## Ti$_4$CN$_2$O (space group P2/m)
r2SCAN results
volume: 9.7 A^3/atom

## Ag$_2$In (space group C2/c)
r2SCAN results
density of states within about 0.2 eV of the Fermi energy: 0.288 states/eV per atom